* bare W(110) versus amorphous Si3N4 with 4.3 NH2 and 4.3 NH per nm², initial uptake of dimethylbis(methylcyclopentadienyl)hafnium with no inhibitor, precursor at 10 Pa: transition-state theory on r²SCAN+rVV10 (no better than guessing on published processes) (remark: this method missed its lab check on sticking probabilities; first steps on ideal surfaces, not a film's selectivity; one patch of a glass that a learned potential made; the slab has a lower form; this approach missed its lab check on selectivity; uptake on W(110) may be too high) log10 uptake rate on W(110) minus log10 uptake rate on Si3N4 at 150 °C 9.1, log10 uptake rate on W(110) minus log10 uptake rate on Si3N4 at 250 °C 8.7, log10 uptake rate on W(110) minus log10 uptake rate on Si3N4 at 350 °C 8.4